DFT results

Calculations on the reaction Ni(iPr-dad)2(g) + SiCl4(g) + 8 H2(g) → NiSi(s) + 4 CH3CHCH2(g) + 2 C2H4(g) + 4 HCl(g) + 4 NH3(g) (iPr-dad: 1,4-diisopropyl-1,4-diazabutadiene) with rev-vdW-DF2 (remark: this method missed its lab check, putting depositions too far uphill) yield an electronic reaction energy of 2.23 eV, a reaction free energy with each gas at 1 bar (200 °C) of -1.62 eV, a reaction free energy with each gas at 1 bar (300 °C) of -2.55 eV and a reaction free energy with each gas at 1 bar (400 °C) of -3.44 eV.

With rev-vdW-DF2, we obtain for the gas-to-solid reaction forming one ZrSi2(s) from ZrF4(g) and 8 SiH3Cl(g), with 4 SiCl2(g), 2 SiF2(g) and 12 H2(g) as by-products (remark: this method missed its lab check, putting depositions too far uphill) an electronic reaction energy of 7.01 eV, a reaction free energy with each gas at 1 bar (200 °C) of 1.22 eV, a reaction free energy with each gas at 1 bar (300 °C) of 0.15 eV and a reaction free energy with each gas at 1 bar (400 °C) of -0.93 eV.